Calculated properties

Within OFR2, TaZrHfSe6 [P3m1] is found to have a density of electronic states g(E) within roughly 0.2 eV on either side of the Fermi level of 0.319 states/eV per atom.
In the lab, Ta (Im-3m) shows a density of 16.65 g/cm³ (bcc) and a = 3.303 Å (body-centered cubic, 293 K). Within r2SCAN, Ta [Im-3m] is found to have a volumetric mass density of 16.56 g/cm3, an average nearest-neighbor distance of 2.867 Å, a lattice parameter a of 3.311 Å and a closest interatomic contact involving tantalum of 2.867 Å.